Calculated properties

HSE06 on r2SCAN geometries run on a-In-Ga-O (cation ratio In:Ga = 1:5), Ga atom (bonded to 4 O; 3.65 Å from the defect) at interstitial H (charge -1; as H on metal; nearest metals Ga at 1.6 Å, In at 2.3 Å, Ga at 3.0 Å, In at 3.1 Å and Ga at 3.2 Å) (remark: such values missed their lab check; a learned potential made the glass; usually not the lowest form at this charge) finished: nuclear quadrupole coupling constant C_Q of ⁷¹Ga = -19.0 MHz
HSE06 on r2SCAN geometries run on a-In-Ga-O (cation ratio In:Ga = 1:2), Ga atom (bonded to 4 O; 2.50 Å from the defect) at interstitial H (charge -1; as a hydroxyl; nearest metals Ga at 2.5 Å, Ga at 2.6 Å, In at 2.9 Å, In at 3.1 Å and Ga at 3.3 Å) (remark: such values missed their lab check; a learned potential made the glass; it may ionize in a larger cell; metals trap two of the electrons, and in HSE06 such forms are almost never as stable as charge +1) finished: nuclear quadrupole coupling constant C_Q of ⁷¹Ga = 20.2 MHz
r2SCAN run on Ga₂O₃ in the amorphous state, Ga atom (bonded to 4 O; 3.77 Å from the defect) at interstitial H (charge +1; as a hydroxyl; nearest metals Ga at 2.4 Å, Ga at 2.5 Å, Ga at 2.7 Å, Ga at 3.0 Å and Ga at 3.5 Å) (remark: such values missed their lab check; a learned potential made the glass; includes a lasting rearrangement of the glass) finished: nuclear quadrupole coupling constant C_Q of ⁷¹Ga = 19.9 MHz, η_Q = 0.85
LAK on r2SCAN geometries run on a-Ga-Zn-O (cation ratio Ga:Zn = 2:1), Ga atom (bonded to 4 O; 3.51 Å from the defect) at an O vacancy (charge 0; the missing O was bonded to 2 Ga and 1 Zn; nearest metals Ga at 1.4 Å, Ga at 1.7 Å, Zn at 2.3 Å, Ga at 3.1 Å and Ga at 3.1 Å) (remark: such values missed their lab check; a learned potential made the glass) finished: nuclear quadrupole coupling constant C_Q of ⁷¹Ga = 16.2 MHz
LAK on r2SCAN geometries run on amorphous Ga-Zn oxide (Ga:Zn = 1:1), Ga atom (bonded to 4 O; 3.92 Å from the defect) at an O vacancy with one H 2.5 Å away (charge -1; as H on metal; the missing O was bonded to 1 Ga and 2 Zn; the metals nearest to the vacant site are Ga at 1.6 Å, Zn at 1.7 Å, Zn at 2.2 Å, Ga at 2.9 Å and Ga at 3.3 Å) (remark: such values missed their lab check; a learned potential made the glass; metals trap two of the electrons) finished: nuclear quadrupole coupling constant C_Q of ⁷¹Ga = -10.6 MHz